Calculated properties

crystal	space group	theory	conduction-band effective mass [m_0]
ordered Sr0.5Ca0.5SnO3	No. 123	PBE	0.21